First-principles data

crystal  symmetry  system  functional  remark  a_iso(¹⁷O) [MHz]  A_dip(¹⁷O) (A∥ = A_iso + 2A_dip) [MHz]  eQV_zz/h at the ¹⁷O nucleus [MHz]  spin density integrated over the atom's Voronoi cell [electrons]
alpha-quartz SiO2  P3221  interstitial Au, charge 0, spin 1/2, about C1 symmetry, nucleus: O with 2 Si at 1.62 to 1.70 Å, 2.58 Å from the atom with the most spin  DD-PBE0 on HSE06 geometries  this charge is never the stable one  -82.6  -24.9  -4.96  0.150